formula & system & theory & remark & barrier height for electron injection from InP (HSE06) [eV] & hole barrier height Φ$_h$ from InP (HSE06) [eV] & HSE06 limiting barrier height from InP at the most stable surface [eV] \\
\hline
weberite-type Ho$_3$TaO$_7$ & (011) slab & band alignment (HSE06, as a correction to r²SCAN) & 4f levels left out & 2.04 & 1.72 & 1.72 \\